We ran r2SCAN on Ir1 Rh1 V2 (Amm2) and found that its formation energy is -0.53 eV atom⁻¹.